Calculated properties

At the PBE0-D3(BJ)//ωB97X-D3(BJ) level, the gas-phase dissociative ionization e⁻ + La(NH2)(OEt)2 → La(NH2)(OEt)⁺ + OEt + 2 e⁻ (remark: not checked against measurements; a structure keeps a stray imaginary mode) shows a thermodynamic threshold (T = 0 K) of 9.21 eV.
According to ωB97M-V/C-PCM//B3LYP-D4, the Ti-O bond-breaking reaction in aqueous etching of Ti silicate by the F⁻ ion (cluster model Ti(OSiH3)2(OH)-OSiH3) (3 added explicit waters, c(etchant) = 1 mol/L, via initial addition of the new group to the metal) (remark: this method missed its lab check; the vibrations don't confirm a saddle; includes the metal's uptake of water; the metal may hold too few waters; forms with a further bridge, which can be much lower, were left out) has a Gibbs free energy of TS3 (Ti-O bond cleavage) relative to the separated reactants at 25 °C of 14.3 kJ mol⁻¹.
At the r2SCAN+rVV10 level, zinc blende Al0.67Sc0.33N with C on 4.17% of the anion sites and O on 4.17% of the anion sites (σ = 0, single SQS configuration, Al32Sc16C2N44O2) shows a mean Bader charge on Al atoms of 2.48 e, a mean Bader charge on Sc atoms of 1.88 e, a mean Bader charge on N atoms of -2.27 e, a mean Bader charge on C atoms of -3.02 e and a mean Bader charge on O atoms of -1.53 e.
At the DFT (r2SCAN) level, a pair made of Ti on the Hf site and Sr on the Hf site in ordered Hf0.5Zr0.5O2 (space group No. 7) (chemically ordered alloy, most stable configuration at every charge state) (remark: the pair may not be bound; its two charges lie on unlike sites or axes; not checked against measurements) shows a (3-/4-) level relative to the valence band maximum of 4.47 eV, a pressure dependence of the (-3/-4) level above E_V, d(E_T − E_V)/dP of 25 meV/GPa and a pressure coefficient of the depth of the (-3/-4) charge transition level below the conduction band edge of -12 meV/GPa.
According to HSE06 ΔSCF, an O atom (bonded to 1 Ga at 1.85 Å, 1 Zn at 2.01 Å and 1 In at 2.13 Å; 3.1 Å from the defect's centre; 4.5 Å into the amorphous InGaZnO4 from the interface) at an O vacancy with added F (charge +1; 1.9 Å into the amorphous InGaZnO4 from the interface) in a stack of amorphous SiO2 on an amorphous InGaZnO4 substrate (structural model 2) (remark: atoms' shifts narrowly missed their lab check; one small model of the interface) has an O 1s core-electron binding energy shift (ΔCEBE), zeroed at the interior average of the amorphous InGaZnO4 film without the defect of 0.16 eV.
According to RPBE-D3//r2SCAN+rVV10, aniline adsorbed on fluorinated MgO(111), with 13.1 bridging F per nm² (not dissociated, surface concentration 1.09E14 cm-2) (remark: not checked against measurements) has an adsorption energy, defined as E(adsorbate/surface) − E(surface) − E(free adsorbate) of -0.55 eV.
According to HSE06 on r2SCAN geometries, a Zn atom (bonded to 4 O; 3.42 Å from the defect) at an O vacancy with one H 2.3 Å away (charge -1; as H on metal; the missing O was bonded to 2 Ga and 1 Zn; the metals nearest to the vacant site are Ga at 1.6 Å, Ga at 1.8 Å, Zn at 2.5 Å, Zn at 2.9 Å and Zn at 3.3 Å) in non-crystalline Ga-Zn oxide of metal composition Ga:Zn = 1:5 (remark: such values missed their lab check; a learned potential made the glass; metals trap two of the electrons, and in HSE06 such forms are almost never as stable as charge +1) has a ⁶⁷Zn quadrupolar coupling constant C_Q of 26.6 MHz.
At the hybrid DFT (HSE06) level, an O vacancy with added Cl near the SiO2–Si3N4 interface (at a depth of 0.2 Å in amorphous Si3N4 from interface 1) (remark: one site in one model) shows a net spin magnetic moment in charge state +1 of 0.00 Bohr magnetons, a length of the shortest bond formed by the Cl atom, with Si, charge state +1 of 2.178 Å and an IAO charge of the Cl atom, charge state +1 of -0.10 e.
According to ωB97M-V//ωB97X-D3(BJ), gaseous BMe2(dmae) (name: (2-dimethylaminoethoxy)dimethylborane) has a cation ΔE_relax (neutral geometry → loosely bound fragments) of -0.78 eV.
At the RPBE//r2SCAN+rVV10 level, the etch step (*O)3Si(CH3) + HF(g) + HF(g) → (*O)2SiF(CH3) + *OH + HF(g) (HF breaking the Si-O back bond, with a second HF as the proton's relay) on (101) face of α-cristobalite SiO2 carrying 4.9 Si-CH3 per nm² (1.63 nm² surface cell) (remark: not checked against measurements; a better way to the gas may need less) shows an E_des of the gaseous product of -0.06 eV.
According to HISS, an Ag interstitial in sapphire (alumina) (total spin moment of 1 μB in the 0 charge state and 0 μB in the -1 charge state, with a metastable structure in the 0 charge state) (remark: one charge is never the lowest (negative U); such values missed their lab check) has a vertical transition energy for radiative electron capture, initial charge state 0 of 0.45 eV, an E_abs for electron photoemission to the conduction band from q = -1 (vertical) of 4.47 eV, a vertical PL energy, valence band hole captured by the defect at q = -1 of 4.98 eV and a Franck-Condon photoionization energy for hole release from charge 0 of 9.00 eV.
According to hybrid DFT (HSE06), B on Si's site next to Si on N's site in beta-Si3N4 (space group P63/m) (on the N site with 3 Si neighbours at a mean 1.74 Å, net spin 1 μB at charge -1 and 0 μB at charge -2, in a metastable form at charge -1) (remark: one charge is never the lowest (negative U); the same atoms are lower as another defect; such barriers missed their lab check, and real ones can be far lower) has a ΔE_b for electron capture, q = -1 (classical, from potential energy curves along the configuration coordinate) of 0.58 eV, an electron capture barrier from Marcus theory (initial charge state -1) of 0.43 eV and a non-radiative hole-capture barrier by Marcus theory, starting from charge state -2 of 1.71 eV.